Computed values

- orthorhombic Al3Pd4Sr2 [Cmce]: r2SCAN interband ε2 (0.5 eV) 99, interband ε2 (0.75 eV) 62, interband ε2 (1 eV) 33, interband ε2 (1.25 eV) 23, interband ε2 (1.5 eV) 19, interband ε2 (2 eV) 12
- monoclinic CuTe2Se2 [C2/c]: r²SCAN+rVV10 interband ε2 (3 eV) 16, interband ε2 (5 eV) 5.5
- orthorhombic MoNb15 [Cmmm]: r2SCAN interband ε2 (3 eV) 19, interband ε2 (5 eV) 21
- orthorhombic ZnSr2Si [Amm2]: r2SCAN interband ε2 (3 eV) 8.5, interband ε2 (5 eV) 5.6
- Li2YScAg2In2 [P-4m2]: r2SCAN interband ε2 (3 eV) 16, interband ε2 (5 eV) 8.3
- In3Bi2 [C2/c]: r²SCAN+rVV10 interband ε2 (0.5 eV) 92, interband ε2 (0.75 eV) 59, interband ε2 (1 eV) 52, interband ε2 (1.25 eV) 47, interband ε2 (1.5 eV) 42, interband ε2 (2 eV) 31
- tetragonal Sn2PdRhBa [P4/nmm]: r2SCAN interband ε2 (3 eV) 5.6, interband ε2 (5 eV) 6.5
- cubic Pa3PbRb4O12 [Im-3m]: r2SCAN interband ε2 (0.5 eV) 4.4, interband ε2 (0.75 eV) 1.9, interband ε2 (1 eV) 0.70, interband ε2 (1.25 eV) 1.6, interband ε2 (1.5 eV) 1.2, interband ε2 (2 eV) 0.44
- NbWPt14 [P4/mmm]: r2SCAN interband ε2 (0.5 eV) 88, interband ε2 (0.75 eV) 72, interband ε2 (1 eV) 66, interband ε2 (1.25 eV) 80, interband ε2 (1.5 eV) 62, interband ε2 (2 eV) 35
- orthorhombic AlCa2 [Pnma]: r2SCAN interband ε2 (0.5 eV) 47, interband ε2 (0.75 eV) 41, interband ε2 (1 eV) 27, interband ε2 (1.25 eV) 29, interband ε2 (1.5 eV) 23, interband ε2 (2 eV) 14
- hexagonal Rh6LaGe3Si [P-6m2]: r2SCAN interband ε2 (0.5 eV) 30, interband ε2 (0.75 eV) 42, interband ε2 (1 eV) 34, interband ε2 (1.25 eV) 26, interband ε2 (1.5 eV) 25, interband ε2 (2 eV) 23
- hexagonal Pd2Ge [P-62m]: r2SCAN interband ε2 (3 eV) 12, interband ε2 (5 eV) 7.7
- Mg2Ti5C3 [R-3m]: r2SCAN interband ε2 (3 eV) 14, interband ε2 (5 eV) 8.3
- rhombohedral Al5Zn12Y2 [R-3m]: r2SCAN interband ε2 (0.5 eV) 94, interband ε2 (0.75 eV) 71, interband ε2 (1 eV) 58, interband ε2 (1.25 eV) 52, interband ε2 (1.5 eV) 48, interband ε2 (2 eV) 40
- tetragonal YLa2S3 [I4/mmm]: r2SCAN interband ε2 (0.5 eV) 33, interband ε2 (0.75 eV) 10, interband ε2 (1 eV) 4.9, interband ε2 (1.25 eV) 3.2, interband ε2 (1.5 eV) 2.4, interband ε2 (2 eV) 1.8
- cubic Rh2Sb [Fm-3m]: r2SCAN interband ε2 (0.5 eV) 15, interband ε2 (0.75 eV) 18, interband ε2 (1 eV) 17, interband ε2 (1.25 eV) 17, interband ε2 (1.5 eV) 20, interband ε2 (2 eV) 19